Simulation summary

With harmonic transition-state theory on rev-vdW-DF2, we obtain for the reaction Al(EtCp)(CH3)* → Al(EtCp)* + CH3* on Al-terminated Ni2Al3(10-11) (remark: this method missed its lab check on barriers; the barrier may be too low, as DFT didn't follow the whole path) a log10 of the reverse rate constant in s⁻¹ at 300 °C, per site at unit coverages of 5.7.